compound; symmetry; functional; result; experiment
monoclinic DyCaRbSe3; P2_1/m; r²SCAN; density 4.95 g/cm³; -
triclinic CsMg2B5F20; P-1; r²SCAN; volume 15.8 Å³/atom; -
triclinic In4Zn3CdGe4N12; P1; r²SCAN; volume 13.0 Å³/atom; -
orthorhombic SnYSi; Cmcm; r²SCAN; volume 23.3 Å³/atom; -
Mn10Zn2C5; C2/m; r²SCAN; computed band gap 0.00 eV; -
monoclinic Be4ZnSe5(3 0 1) surface; C2; r2SCAN+rVV10; surface energy 0.66 J/m2; -
2H-SiC; P63mc; evGW0 from r2SCAN; least direct gap by evGW0 5.51 eV; SiC (3C, F-43m): smallest direct gap 6.0 eV (298 K)
ReB2-type ruthenium diboride; -; r²SCAN; "density 7.66 g/cm³; energy above competing phases 16 meV/atom; cohesive energy 6.52 eV/atom; states at Fermi level 0.35 per eV per atom"; RuB2 (Pmmn): density 7.567 g/cm³ (X-ray)